Q: What does PBE0-D3(BJ) give for the gas-phase reaction AlH2(nPr) → AlH3 + propene (remark: the same calculation in ωB97M-V missed its lab check; the saddle lies below the separated products)?
A: The one-step activation enthalpy at 298 K is 97.4 kJ mol⁻¹ and the one-step activation entropy at 298 K and 1 bar is -19 J/(mol K).

Task: estimate the PBE0-D3(BJ)//ωB97X-D3(BJ) result for the gas-phase reaction RuO4 + Si(OH)2(OSiH3)2 → RuO3(OSi(OH)(OSiH3)2)(OH) (second reactant: a molecular model of a geminal silanol; surface modeled: silica) (remark: not checked against measurements).
Answer: enthalpy of activation at 298 K (singlet pathway, from separated reactants) 110.7 kJ mol⁻¹